Calculated properties

[r²SCAN] Rh2WO6 (P42/mnm): shear modulus = 86.7 GPa, E = 234 GPa, ν = 0.35, crystal density = 8.31 g cm⁻³, bulk modulus of elasticity = 255 GPa, AU = 4.3
[r²SCAN] Fe2CoRhN (P4/mmm): shear modulus = 98.2 GPa, E = 256 GPa, ν = 0.30, crystal density = 8.59 g cm⁻³, bulk modulus of elasticity = 217 GPa, AU = 0.21
[r²SCAN+rVV10] C12H12BF2N3O (P-1): shear modulus = 6.1 GPa, E = 16.1 GPa, ν = 0.31, crystal density = 1.56 g cm⁻³, bulk modulus of elasticity = 13.3 GPa, AU = 3.7
[r²SCAN+U] MgNi2O3 (P-3m1): shear modulus = 117 GPa, E = 293 GPa, ν = 0.25, crystal density = 5.71 g cm⁻³, bulk modulus of elasticity = 197 GPa, AU = 0.01